Calculated properties

Crystal	Symmetry	Case	Theory	Remark	Result
ThSi2-type YSi2	-	Se as a dilute alloying solute	DFT-r2SCAN	it replaces Si; with a chemical potential of 0.0 eV for the replaced atom	E_sol relative to the pure solute element 0.15 eV
hexagonal V2GaC (vanadium gallium carbide)	P6_3/mmc, no. 194	As as a dilute alloying solute	DFT-r2SCAN	it replaces Ga; with a chemical potential of -0.66 eV for the replaced atom	E_sol relative to the pure solute element -0.55 eV
tetragonal SnGe3 (tin germanide)	P-4m2, no. 115	Si as a dilute alloying solute	DFT-r2SCAN	it replaces Sn; with a chemical potential of 0.0 eV for the replaced atom	E_sol relative to the pure solute element -0.04 eV
Mn2Al3	P4132	dilute Fe solute	DFT-r2SCAN	it replaces Mn; with a chemical potential of -0.49 eV for the replaced atom	E_sol relative to the pure solute element -0.25 eV
rhombohedral Sb	R-3m	dilute Pt solute	r2SCAN+rVV10	it replaces Sb	E_sol relative to the pure solute element 0.06 eV; heat of solution ΔH_sol at the solubility limit 1.65 eV; volume change ΔV -27.8 Å³ per solute atom
cubic TaC	-	Ag as a dilute alloying solute	DFT-r2SCAN	it replaces Ta; with a chemical potential of -1.38 eV for the replaced atom	E_sol relative to the pure solute element 4.13 eV
cubic Ti7VN8 (titanium vanadium nitride)	Fm-3m, no. 225	Sr as a dilute alloying solute	DFT-r2SCAN	it replaces V; with a chemical potential of -1.68 eV for the replaced atom	E_sol relative to the pure solute element 2.18 eV
hexagonal ThPtGa intermetallic	P-62m, no. 189	Mn as a dilute alloying solute	DFT-r2SCAN	it replaces Ga; with a chemical potential of -0.79 eV for the replaced atom	E_sol relative to the pure solute element 0.12 eV
Mn	I-43m	dilute In solute	DFT-r2SCAN	it replaces Mn	E_sol relative to the pure solute element -0.17 eV; volume change ΔV 4.2 Å³ per solute atom
γ′-Cu3Al	-	Ga as a dilute alloying solute	DFT-r2SCAN	it replaces Al; with a chemical potential of -0.69 eV for the replaced atom	E_sol relative to the pure solute element -0.28 eV
orthorhombic Ir2Si (iridium silicide)	Pnma, no. 62	As as a dilute alloying solute	DFT-r2SCAN	it replaces Si; with a chemical potential of -1.7 eV for the replaced atom	E_sol relative to the pure solute element 0.33 eV
1T-TiTe2	P-3m1, no. 164	Sn as a dilute alloying solute	r2SCAN+rVV10	it replaces Ti; with a chemical potential of -2.49 eV for the replaced atom	E_sol relative to the pure solute element 0.20 eV
tetragonal Mo2N (molybdenum nitride)	I4_1/amd, no. 141	dilute F-for-N substitution (FN)	DFT-r2SCAN	with a chemical potential of -1.09 eV for the replaced atom	E_sol relative to the pure solute element -0.34 eV
orthorhombic Ti4GeSi7	I2_12_12_1, no. 24	dilute C-for-Si substitution (CSi)	DFT-r2SCAN	with a chemical potential of -0.05 eV for the replaced atom	E_sol relative to the pure solute element 3.09 eV
tetragonal NbAs (niobium arsenide)	I4_1md, no. 109	Ag as a dilute alloying solute	DFT-r2SCAN	it replaces Nb; with a chemical potential of -1.35 eV for the replaced atom	E_sol relative to the pure solute element 2.40 eV
tetragonal LaScSb (lanthanum scandium antimonide)	I4/mmm, no. 139	P as a dilute alloying solute	r2SCAN+rVV10	it replaces Sb; with a chemical potential of -3.01 eV for the replaced atom	E_sol relative to the pure solute element -3.15 eV